Task: estimate the HSEsol result for a substitutional tin impurity at the gallium site adjacent to a substitutional calcium impurity at the gallium site in β-Ga2O3 (C2/m, #12) (charge-state-specific ground-state geometry) (remark: the supercell may bias an open shell's anisotropy; not checked against measurements).
Answer: P_min (q = +1, EF at VBM), lowest principal value of the elastic dipole tensor Pij (P > 0 for expansion) 13.7 eV, middle eigenvalue of the elastic dipole tensor, charge state +1, EF at the valence band maximum (positive for lattice expansion) 19.2 eV and most positive principal value of the elastic dipole tensor for charge state +1, Fermi level pinned at the VBM (positive for an expansive defect) 24.3 eV

Task: estimate the transition-state theory on HSE06-D3(BJ)//r2SCAN+rVV10 result for the reaction (O)2AlEt* + H2O → (O)2Al(OH)* + C2H6 (co-reactant's ligand exchange; following O-H* + AlEt3 → O-AlEt2* + C2H6 and then O-H* + O-AlEt2* → (O)2AlEt* + C2H6; the grafted Al is bonded to two O and one OH of the surface) on hydroxylated α-Al2O3 substrate, (0001) face, bridging OH site density 15.3 nm⁻² (lateral cell area of 1.37 nm²) (remark: r2SCAN+rVV10 missed its lab check on barriers).
Answer: log10 k_ads→TS (k in s⁻¹) at 300 °C 4.3 and log10 k_ads→TS (k in s⁻¹) at 400 °C 5.6

Task: estimate the transition-state theory with Eckart tunneling on CCSD(T)//ωB97X-D3(BJ) result for the RuCl3 + CH3Cl abstraction channel of the gas-phase RuCl4 + CH3 reaction (remark: not checked against measurements; a ground state's spin is unsure; needs a change of spin, so may be far slower; another path, which needs no crossing of spins, may set the rate; overstated, as the saddle lies below the reactants; its basis overbinds saddles with such heavy atoms, so the barrier is probably too low).
Answer: log10 of the second-order rate constant (cm^3 molecule^-1 s^-1) for the S = 3/2 pathway at 100 °C in the infinite-pressure limit -9.2, log10 of the second-order rate constant (cm^3 molecule^-1 s^-1) for the S = 3/2 pathway at 200 °C in the infinite-pressure limit -9.2, log10 of the second-order rate constant (cm^3 molecule^-1 s^-1) for the S = 3/2 pathway at 300 °C in the infinite-pressure limit -9.2 and log10 of the second-order rate constant (cm^3 molecule^-1 s^-1) for the S = 3/2 pathway at 400 °C in the infinite-pressure limit -9.3

Task: estimate the r2SCAN+rVV10//rev-vdW-DF2 result for AlBr2Cl* on Al-terminated D0₂₃ (tI16) ZrAl3(110) (remark: the same calculation in rev-vdW-DF2 missed its lab check on binding energies).
Answer: ΔG_ads (harmonic approximation, 200 °C, 10 Pa) -1.06 eV, ΔG_ads (harmonic approximation, 300 °C, 10 Pa) -0.80 eV and ΔG_ads (harmonic approximation, 400 °C, 10 Pa) -0.54 eV

Task: estimate the r2SCAN+rVV10//rev-vdW-DF2 result for H2O adsorbed on Mo(110) precovered with 1.1 PhMe per nm² (1.75 nm² cell) (remark: the same calculation in rev-vdW-DF2 missed its lab check on clean surfaces).
Answer: adsorption energy (negative values indicate binding) -0.73 eV

Task: estimate the DFT-PBEsol result for the band of the rock of CH3 bonded to N (the 3rd highest in wavenumber of 4 such; one mode per cell) at the reacting site after the step SiMe3(NMe2) → SiMe3* + NMe2* on dehydroxylated α-quartz SiO2(0001) with a siloxane-bridge termination (A_cell = 1.4 nm²) (remark: not checked against measurements; the product may have lower forms).
Answer: IIR per cell (E ⊥ surface) 0.2 km/mol

Task: estimate the DFT (r2SCAN) result for an H atom (neighbours Zn at 1.67 Å (which has 2 O), Ga at 1.79 Å (4 O); nearest O at 2.55 and 2.56 Å) at an O vacancy with one H 2.5 Å away (charge -1; as H on metal; the missing O was bonded to 1 Ga and 3 Zn; the metals nearest to the vacant site are Ga at 1.6 Å, Zn at 1.6 Å, Zn at 1.7 Å, Zn at 2.5 Å and Ga at 3.2 Å) in amorphous Ga-Zn oxide (Ga:Zn = 1:5) (remark: such values missed their lab check, which had only other elements; a learned potential made the glass; metals trap two of the electrons, and in HSE06 such forms are almost never as stable as charge +1).
Answer: nuclear quadrupole coupling constant C_Q of ²H 0.069 MHz and η (EFG) 0.24

Q: What does DD-PBE0 give for amorphous gallium-tin-zinc oxide with a cation ratio of Ga:Sn:Zn = 1:2:4 (remark: a learned potential made the glass; larger cells give narrower gaps)?
A: The computed band gap counting localised tail states as part of the bands is 3.38 eV.

Task: estimate the LAK on r2SCAN geometries result for an O atom (bonded to 2 Ga and 1 Zn; 3.88 Å from the defect) at an O vacancy (charge 0; the missing O was bonded to 2 Ga and 1 Zn; nearest metals Ga at 1.4 Å, Ga at 1.5 Å, Zn at 2.1 Å, Zn at 3.1 Å and Ga at 3.1 Å) in amorphous Ga-Zn-O with Ga:Zn = 2:1 (remark: such values missed their lab check; a learned potential made the glass).
Answer: nuclear quadrupole coupling constant C_Q of ¹⁷O 4.63 MHz

Task: estimate the r2SCAN-D4//ωB97X-D3(BJ) result for the gas-phase protolysis WO2ClI + HI → WO2I2 + HCl (remark: the same calculation in ωB97M-V missed its lab check on transition metals' reaction enthalpies).
Answer: ΔH_rxn at 298 K 6.0 kJ mol⁻¹

Task: estimate the RPBE//rev-vdW-DF2 result for cyclo-CCH2CH2CHCCH2CHCH adsorbed on Rh(100) (remark: the same calculation in rev-vdW-DF2 missed its lab check).
Answer: reaction energy of formation from gaseous CH4 and gaseous H2 9.35 eV

Q: What does hybrid DFT (HSE06) give for Re on Ge's site in Ge4Se3S (P-1) (an ordered alloy, on the 2i site with 1 S + 2 Se neighbours at a mean 2.53 Å, with the pure elements as reservoirs) (remark: a hybrid suits this metal reservoir poorly; not checked against measurements)?
A: The ΔHf (EF = E_VBM + Eg/2) is 1.61 eV, the thermodynamically stable charge state at EF = E_VBM + Eg/2 is -1 e, the defect formation energy of the +1 charge state for EF at the valence band edge is 1.43 eV, the defect formation energy of the 0 charge state for EF at the valence band edge is 1.70 eV and the defect formation energy of the -1 charge state for EF at the valence band edge is 2.35 eV.